Calculated properties

Task: estimate the MACE-MPA-0+D3(BJ) (machine-learned potential) result for Sb_Hf in 1T-hafnium disulfide [P-3m1, trigonal] ((0001)-oriented, in-plane biaxial strain of +3%, 1 of 9 sites doped).
Answer: substitution energy 4.34 eV

Q: What does PBE+D3(BJ) give for In_Ga (next to 2 As and 2 Sb) in Ga3AsSb2 [Cm, monoclinic] (1 out of 15)?
A: The substitution energy is 0.18 eV.

Task: estimate the PET-OMAD-S (machine-learned potential) result for As_Si (next to 4 Hf, 2 Si and 3 Ti) in ordered Hf0.5Ti0.5Si [P2_1/m, monoclinic] (1 out of 16).
Answer: substitution energy 0.40 eV

Q: What does DFT-LDA give for Cd substituting for Al (site 1 of 6) in Ta2NbWAl12 [Pmmm] (1 in 24) (remark: doubtful: it includes the strain energy of another functional's geometry)?
A: The substitution energy is 0.73 eV.